a mean-field microkinetic model on rev-vdW-DF2 (worse than guessing on published processes) run on thermal ALD of TiSi2 on Si/Ti-terminated C54-TiSi2(131) (axes a < b < c) from TiBr4, then SiH3CH3, doses: 10 Pa for 2 s then 100 Pa for 10 s, with 5 s purges (remark: this model missed its lab check; saturation is unsure, as dense layers rebuild the surface; no growth of TiSi2, with solid C favoured; that may be false, as this functional puts deposition too far uphill) finished: net growth per cycle (GPC) of Si at 100 °C = 0.00 atoms/nm², net growth per cycle (GPC) of Ti at 100 °C = 0.00 atoms/nm², net growth per cycle (GPC) of Si at 200 °C = 0.00 atoms/nm², net growth per cycle (GPC) of Ti at 200 °C = 0.00 atoms/nm², net growth per cycle (GPC) of Si at 300 °C = 0.00 atoms/nm², net growth per cycle (GPC) of Ti at 300 °C = 0.00 atoms/nm²
a mean-field microkinetic model on optB88-vdW//rev-vdW-DF2 (worse than guessing on published processes) run on TiSi grown by three-step thermal ALD on Si-terminated TiSi(210) (indexed with b < c < a) from Ti(C6H6)2, Si2Cl6 and H2 in that order, doses: 10 Pa for 2 s then 100 Pa for 10 s then 100 Pa for 10 s, with 5 s purges (remark: this model missed its lab check; the model has no sink for the precursor's carbon, so any that stays limits growth; some by-products' volatility is assumed; no growth of TiSi, with solid TiC favoured; that may be false, as this functional puts deposition too far uphill) finished: net growth per cycle (GPC) of Si at 100 °C = 0.00 atoms/nm², net growth per cycle (GPC) of Ti at 100 °C = 0.00 atoms/nm², net growth per cycle (GPC) of Si at 300 °C = 0.043 atoms/nm², net growth per cycle (GPC) of Ti at 300 °C = 0.045 atoms/nm²